Computed values

Formula  Space group  Case  Method  Remark  Result
B1 TiC  -  +0.75% biaxial strain in the (001) plane  MEAM (force field)  -  ΔE vs. the undeformed cell 2.152 meV per atom; direction-averaged in-plane stress σ_ip (positive for tension) 4.207 GPa
WMoMnB2  Cmmm  -0.75% biaxial strain in the (001) plane  DFT (PBEsol)  -  cell length a 8.053 Å; length of lattice vector b 8.068 Å; lattice constant c 3.167 Å; ρ_calc 11.50 g cm⁻³; mean nearest-neighbor separation 2.119 Å; min. Mo–1NN distance 2.302 Å
HfSi2C3  Cmc21  -  DFT (PBEsol)  doubtful  ⟨d⟩ from the Hf site to its 4 NNs 2.205 Å
trigonal Pb2Co2RuMn  P-3m1, #164  -  revPBE  -  average DOS within approximately ±0.2 eV of the Fermi level 0.544 states/eV per atom; DOS spin polarization near E_F 17.15 %; highest spin magnetic moment among all atomic sites 3.470 μB
tetragonal ordered AlSb0.5As0.5  P-4m2, #115  -  DFT (PBE)  doubtful  ε(0) 13.1
tetragonal Ni4CoSi10  I4/mmm, #139  -  GFN1-xTB (tight binding)  -  cell volume per atom 14.7 Å3/atom
NiIn4  Ccce  -  DFT (PBEsol)  -  average DOS within approximately ±0.4 eV of the Fermi level 0.498 states/eV per atom
tetragonal GaYN2  P4/mmm, #123  -  DFT (PBE)  -  lowest Γ-point phonon frequency excluding acoustic modes (imaginary reported as negative) -256.9 cm^-1